First-principles data

r²SCAN+D4 run on monoclinic H3 Lu1 O3 in #9 finished: decomposition energy (negative if stable) = 18 meV per atom
r2SCAN run on tetragonal Mn3 N4 Si1 in #121 finished: decomposition energy (negative if stable) = 102 meV per atom, density of states at the Fermi energy = 0.25 per eV per atom
r²SCAN+rVV10 run on orthorhombic F1 O2 V1 in #63 finished: decomposition energy (negative if stable) = 38 meV per atom
r2SCAN run on tetragonal Co1 Ge1 Zn1 in #129 finished: decomposition energy (negative if stable) = 36 meV per atom
r2SCAN run on tetragonal Ge2 Te2 Tl3 Zr2 in #139 finished: decomposition energy (negative if stable) = 38 meV per atom
r²SCAN+rVV10 run on tetragonal Bi1 Ca1 Li1 in #129 finished: decomposition energy (negative if stable) = 23 meV per atom
HSEsol run on orthorhombic Ba1 I4 Sr1 in #29 finished: decomposition energy (negative if stable) = 19 meV per atom
r2SCAN run on Os3Ir2Cu3 in P-6m2 finished: decomposition energy (negative if stable) = 74 meV per atom, cohesive energy = 6.22 eV per atom, density of states at the Fermi energy = 0.69 per eV per atom
r²SCAN+rVV10 run on triclinic LiOH·2H2O in #1 finished: decomposition energy (negative if stable) = 30 meV per atom
r2SCAN run on tetragonal N2 Nb1 Ti2 in #139 finished: decomposition energy (negative if stable) = 32 meV per atom
r²SCAN+rVV10 run on monoclinic Cs2 Ni1 O3 in #12 finished: decomposition energy (negative if stable) = 9 meV per atom
r2SCAN run on tetragonal Fe7 N1 Rh1 in #119 finished: decomposition energy (negative if stable) = 33 meV per atom, density of states at the Fermi energy = 0.50 per eV per atom
r2SCAN run on tetragonal N2 Ta2 Tc1 in #139 finished: decomposition energy (negative if stable) = -6 meV per atom, density of states at the Fermi energy = 0.11 per eV per atom
r²SCAN+rVV10 run on monoclinic Ni1 O2 Rb1 in #12 finished: decomposition energy (negative if stable) = 30 meV per atom
r2SCAN run on triclinic Al2 O11 Si4 in #1 finished: decomposition energy (negative if stable) = 26 meV per atom
r2SCAN run on monoclinic As1 F8 La1 in #15 finished: decomposition energy (negative if stable) = 11 meV per atom